Simulation summary

GeV3OS4 (P2/m) | r2SCAN+rVV10 (remark: the magnetic order is undecided) | net magnetic moment 0.3 μB per atom
CaCu5-type YFe5 | DFT (r2SCAN) | bulk modulus 119 GPa